First-principles data

At the DFT (PBEsol) level, Zr4VC4 [I4/m] (remark: without LO-TO splitting) shows a highest optical phonon frequency at Γ of 684 cm-1.
At the SOGGA level, ordered InP0.25Sb0.75 [No. 121] (remark: without LO-TO splitting) shows a highest optical phonon frequency at Γ of 298 cm-1.